Simulation summary

O at the Al(111)/TiN(111) coincidence interface with Ti-terminated TiN, 1 solute per 0.90 nm², 13:12 surface unit cell match, twist angle 16.1°, TiN strain -1.7% and -1.7%; RPBE (remark: not checked against measurements; an idealized interface, with no sites tried inside the TiN); segregation energy at the most stable site, relative to an interstitial site in bulk Al (negative = favorable segregation) -0.27 eV